YbFe5P3 (Pnma) was studied in r²SCAN, where its formation energy equals -0.6 eV per atom.

Within r²SCAN, hexagonal VCo2Ge (#194) is found to have a formation energy of -0.1 eV per atom.